Computed values

rev-vdW-DF2//r2SCAN+rVV10 gives the reaction C2H5* → C2H5(g) (desorption of a radical) at a surface In atom on otherwise clean InAs(110) (a neighbouring As bears nothing, 1.57 nm² cell) (remark: not checked against measurements) a desorption reaction energy of 0.93 eV.